First-principles data

Within rev-vdW-DF2, a bilayer of PtSSe (Se-Pt-S from the bottom) on H-MoTe2 in AbA CbA stacking (sites lettered from the bottom, anions in capitals, strained to a common lattice) (remark: not checked against measurements; sensitive to the choice of valence shells) is found to have a relative energy with respect to AbA BaC stacking of 21.48 meV per unit cell and an interlayer distance between facing atomic planes of 3.277 Å.